DFT results

* rhombohedral Cr2Se3 (R-3, #148), (0001) biaxial strain, ε = -2%: PBEsol net spin moment 1.20 μB per atom
* Mn2PtNiN (P4/mmm), at 10 GPa: HSE06 net spin moment 1.74 μB per atom
* FeCo8 (I4/mmm, #139), uniaxial strain ∥ [100]: +2%: r2SCAN-L net spin moment 1.77 μB per atom
* TiCo6Si5 (Cmmm, #65), external pressure of 1.5 GPa: HSE06 net spin moment 0.50 μB per atom